Computed values

formula, symmetry, theory, result
rhombohedral intermetallic YPd4CuIn2, "R-3m, No. 166", DFT (r2SCAN), width of hyperbolic range 0.00 eV; mean interband ε2 from 800 to 2500 nm 26
trigonal potassium titanium tantalum oxide K3Ti2TaO8, "P-3m1, No. 164", DFT (r2SCAN), "electrons per atom (filled shells, O 2p) 5.0; band centre from the valence band top (filled shells, O 2p) -1.90 eV"
orthorhombic intermetallic Zr3FeAu, "Fmmm, No. 69", DFT (r2SCAN), "electrons per atom (filled shells, Zr 4d) 3.1; band centre from the Fermi level (filled shells, Zr 4d) -1.82 eV; electrons per atom (filled shells, Fe 3d) 6.9; band centre from the Fermi level (filled shells, Fe 3d) -1.94 eV; electrons per atom (filled shells, Au 5d) 9.5; band centre from the Fermi level (filled shells, Au 5d) -5.19 eV"
monoclinic thallium strontium tantalum oxide TlSr2TaO6, "P2_1/c, No. 14", DFT (r2SCAN), hole mass (along b) 1.7 m_e; hole mass (along a) 1.7 m_e; hole mass (normal to the ab plane) 3.3 m_e